When the (0001) surface of beta-silicon nitride (P63/m, No. 176) (4.4 Å thick film) is calculated with PBEsol, the electron affinity is 4.60 eV. Measurements on Si3N4 (amorphous) find an electron affinity of 2 eV.
When Na4HgP2 (R-3m, No. 166) is calculated with PBE0, the computed maximum gap around the Fermi energy is 2.261 eV and the computed HOMO-LUMO gap is 2.261 eV.
When a sheet of P is calculated with HSE06@PBE, the electron affinity is 3.98 eV.
We ran PET-MAD-S 1.6 (machine-learned potential) on a neutral Ge interstitial in SnSi4Ge5 (Cm) (30-atom cell, from the pure elements) and found that its defect formation energy is 4.11 eV.